K₂SeI₆ (P2₁/c) was studied in HSE06, where its calculated smallest direct gap equals 1.99 eV and its calculated fundamental gap including spin–orbit effects equals 1.66 eV.
Ca₂Pd₅Au₂Bi (P4/mbm) was studied in r2SCAN, where its crystallographic density D_x equals 10.40 g/cm3, its energy relative to the most stable decomposition products equals -7 meV atom⁻¹, its E_coh equals 3.96 eV/atom and its DOS at E_F equals 0.28 per eV per atom.
Within r2SCAN+rVV10, Pb₉TiO₁₁(110) surface (P4) is found to have a surface energy of 0.65 J m⁻².
Within r2SCAN+U, Ba₄Mo₂ReO₁₂ (R3̄m) is found to have a crystallographic density D_x of 7.05 g/cm3 and an energy relative to the most stable decomposition products of 30 meV atom⁻¹.
Li₃LaAs₂ (Pbcn) was studied in r2SCAN, where its crystallographic density D_x equals 4.25 g/cm3 and its E_coh equals 3.53 eV/atom.
Within r2SCAN, SrNiC (P-1) is found to have a crystallographic density D_x of 4.66 g/cm3, an energy relative to the most stable decomposition products of 10 meV atom⁻¹, an E_coh of 4.83 eV/atom and a DOS at E_F of 0.26 per eV per atom.
LiCo2Si (Fm-3m) was studied in r2SCAN, where its average volume per atom equals 9.9 A^3/atom.
Within r2SCAN+rVV10, NiN₂O₂F₄ (C2/m) is found to have a shear modulus of elasticity of 21 GPa and a Young's modulus of 56 GPa.
Si₄Se₉ (P2₁) was studied in r2SCAN+rVV10, where its net magnetization equals 0.00 Bohr magnetons per atom.
Cs2KAs (P63/mmc) was studied in r2SCAN+rVV10, where its average volume per atom equals 42.8 A^3/atom.
Within r2SCAN+rVV10, Ga₂AlSbTe₆ (C2/m) is found to have a calculated E_g of 0.10 eV.
Rb₂HfTeO₆ (Fm3̄m) was studied in r2SCAN+rVV10, where its net magnetization equals 0.00 Bohr magnetons per atom.
Within r2SCAN+rVV10, Hf₃MoAs₆ (P4/nmm) is found to have a net magnetization of 0.00 Bohr magnetons per atom.
SrHf₂H₆ (P4/nmm) was studied in r2SCAN, where its largest atom-resolved magnetic moment equals 0.04 μB, its magnetization equals 0.04 T and its unsigned degree of spin polarisation at E_F equals 12 %.
AlGe₃N₅ (Cmc2₁) was studied in r2SCAN, where its heat of formation equals -0.39 eV/atom.
MgCdSi (P4/nmm) was studied in r2SCAN, where its average volume per atom equals 21.5 A^3/atom.
The (10-1) surface of Cs6MgSc4TiS12 (P2/m) was studied in r2SCAN, where its surface energy equals 0.26 J m⁻².
Within r2SCAN, MnGaSi (Fdd2) is found to have an average volume per atom of 12.8 A^3/atom.
Within r2SCAN, Ti₃Mn₄Al (P4/mmm) is found to have an average volume per atom of 14.1 A^3/atom.
Within HSE06+D3, InTaS₄ (P2₁/c) is found to have a calculated E_g of 1.17 eV.
BiSc₂AlTe₅ (P2₁/m) was studied in r2SCAN+rVV10, where its average volume per atom equals 32.9 A^3/atom.
La₂AlWN₅ (P2₁/m) was studied in r2SCAN, where its average volume per atom equals 16.2 A^3/atom.
Within r2SCAN, LaCu₂InO₅ (Pna2₁) is found to have a largest atom-resolved magnetic moment of 0.64 μB, a magnetization of 0.00 T and an energy by which FM order is favored over the best competing order of -1 meV per magnetic atom.
Within r2SCAN, Mn₃SnC (Pm3̄m) is found to have an incompressibility of 94 GPa.